Simulation summary

formula & symmetry & system & functional & result & experiment \\
\hline
S₁₀Sn₃Zr₂ & P-3m1 & bismuth on the tin site (Bi_Sn) (site 2 of 2), substitution level 1/9 & RS-DDH & calculated largest spacing between adjacent energy levels near the Fermi level 0.549 eV; calculated gap between the highest occupied and lowest unoccupied levels 0.000 eV & - \\
AlBN₂ & P3m1 & neutral nitrogen vacancy (V_N) (next to 1 B), supercell of 36 atoms & PBE0 & calculated largest spacing between adjacent energy levels near the Fermi level 2.832 eV; calculated gap between the highest occupied and lowest unoccupied levels 2.424 eV; net μ_spin per cell 1 Bohr magnetons; maximum local spin moment 0.277 Bohr magnetons & - \\
HfSn3S6Se2 & P3m1 & neutral S vacancy (site 2 of 6), 36-atom cell & rev-vdW-DF2 & calculated largest spacing between adjacent energy levels near the Fermi level 0.362 eV; calculated gap between the highest occupied and lowest unoccupied levels 0.362 eV & - \\
O₃SbTl & R-3 & neutral thallium vacancy (V_Tl), supercell of 30 atoms & hybrid DFT (HSE06) & calculated largest spacing between adjacent energy levels near the Fermi level 3.532 eV; calculated gap between the highest occupied and lowest unoccupied levels 0.000 eV & - \\
SSb₄SeTe₄ & - & isolated sheet & hybrid DFT (HSE06) & calculated largest spacing between adjacent energy levels near the Fermi level 1.125 eV; calculated gap between the highest occupied and lowest unoccupied levels 1.125 eV & - \\
BrClZr & - & isolated sheet & HISS & calculated largest spacing between adjacent energy levels near the Fermi level 1.653 eV; calculated gap between the highest occupied and lowest unoccupied levels 1.653 eV & - \\
HgMg₃S₆Zn₂ & Cm & gold on the magnesium site (Au_Mg) (site 2 of 3), substitution level 1/9 & DSH & calculated largest spacing between adjacent energy levels near the Fermi level 1.804 eV; calculated gap between the highest occupied and lowest unoccupied levels 1.392 eV; net μ_spin per cell 1 Bohr magnetons; maximum local spin moment 0.305 Bohr magnetons & - \\
Ag₂O₄W & Pnnm & zinc on the silver site (Zn_Ag) (site 3 of 4), substitution level 1/16 & DFT (r2SCAN) & calculated largest spacing between adjacent energy levels near the Fermi level 1.662 eV; calculated gap between the highest occupied and lowest unoccupied levels 0.000 eV & undoped Ag2O4W (β): optical gap = 2.93 eV (powder, UV-vis diffuse reflectance) \\
F₆GaRb₃ & P-1 & - & vdW-DF3-opt2 & calculated largest spacing between adjacent energy levels near the Fermi level 5.810 eV; calculated gap between the highest occupied and lowest unoccupied levels 5.810 eV & - \\
Al₂Te₆Zn₃ & R3 & neutral zinc interstitial (Znᵢ), supercell of 33 atoms & B3LYP & calculated largest spacing between adjacent energy levels near the Fermi level 1.911 eV; calculated gap between the highest occupied and lowest unoccupied levels 1.911 eV & - \\
Sr2LuBiO6 & P21/c & Y substituting for Lu, 1 in 4 & DFT (r2SCAN) & calculated largest spacing between adjacent energy levels near the Fermi level 2.514 eV; calculated gap between the highest occupied and lowest unoccupied levels 2.514 eV & - \\
InAl5As6 & R3 & - & MS0 & calculated largest spacing between adjacent energy levels near the Fermi level 2.025 eV; calculated gap between the highest occupied and lowest unoccupied levels 2.025 eV & - \\